According to PBEsol+D3(BJ), In2GaAlSb4 [Amm2, #38] (remark: doubtful: it includes the strain energy of another functional's geometry) has an energy of mixing from In3AlSb4 and Ga3AlSb4 in the Amm2 structure of 3.979 meV/atom.